formula	symmetry	theory	free-carrier plasma frequency [eV]	Fermi velocity v_F (rms) [×10⁵ m/s]	ρ·λ [×10⁻¹⁶ Ω m²]	minimum plasma frequency [eV]	maximum plasma frequency [eV]	ρλ product along the best axis [×10⁻¹⁶ Ω m²]
IrIn4S	Imma	DFT (r2SCAN)	3.35	5.85	27.1	3.31	3.41	25.6
Y2Cu5Zn5	Pmmm	DFT (r2SCAN)	5.49	6.02	10.6	5.02	6.25	8.47
NbCoPt2 intermetallic	Pmmn	DFT (r2SCAN)	3.07	3.50	19.6	2.60	3.30	17.6
HfPt4Zn2In intermetallic	P4/mmm	DFT (r2SCAN)	5.80	9.01	13.5	1.91	6.97	9.39
zirconium zinc arsenide (Zr2ZnAs)	P21/m	DFT (r2SCAN)	3.57	4.61	18.2	2.39	4.82	10.0
SrCa2LaS4	P2/m	DFT (r2SCAN)	3.24	6.24	29.4	2.99	3.45	26.6
V6Cr2Al intermetallic	C2/m	DFT (r2SCAN)	1.78	1.37	23.9	1.57	1.91	21.7
LaScIr2Al	I-4m2	DFT (r2SCAN)	3.76	4.17	15.9	3.60	3.84	15.2
yttrium gallium selenide (Y5GaSe4)	I4/m	DFT (r2SCAN)	3.80	6.65	23.0	3.59	4.18	19.2
VZn2 intermetallic	I4/mmm	DFT (r2SCAN)	4.37	5.77	17.4	3.07	4.90	14.2
neodymium nickel boride (Nd3Ni13B2)	P6/mmm	DFT (r2SCAN)	2.43	2.42	21.9	2.34	2.48	21.1
Zr3CoGa5 intermetallic	P-62m	DFT (r2SCAN)	3.16	4.24	21.2	2.92	3.60	14.9
rubidium gold scandium telluride (RbAuScTe3)	P21/m	r²SCAN+rVV10	2.30	4.79	46.4	0.25	3.02	26.0
Sc2RuAg3 intermetallic	P4/mmm	DFT (r2SCAN)	5.00	7.07	14.7	4.08	6.46	9.23
lanthanum palladium phosphide (LaPd2P2)	I4/mmm	DFT (r2SCAN)	4.29	6.57	18.0	4.07	4.68	15.8
Se5TeTl4	I4/m	r²SCAN+rVV10	3.84	5.49	19.3	2.97	5.16	11.3
Ba6Pd2PtAg intermetallic	R3	DFT (r2SCAN)	2.02	3.08	41.7	1.89	2.25	36.2
BLaN	Cmcm	DFT (r2SCAN)	4.31	6.10	16.8	2.54	5.66	9.99
VRh6Sn intermetallic	P4/mmm	DFT (r2SCAN)	4.54	4.38	11.2	3.73	4.89	9.55
La3Ni7Ru2 intermetallic	R-3m	DFT (r2SCAN)	1.85	2.05	32.8	1.62	1.95	29.8
NpOSe	P4/nmm	DFT (r2SCAN)	0.66	2.31	285	0.14	0.81	195
Ca2RuGa2 intermetallic	Immm	DFT (r2SCAN)	4.18	5.37	16.6	2.68	5.93	9.11
Sr2Pd3Ga9 intermetallic	C2/c	DFT (r2SCAN)	3.31	6.41	30.4	2.72	3.59	26.0
ZnGa2Al2	Ibam	DFT (r2SCAN)	6.57	9.35	11.7	6.00	7.29	9.71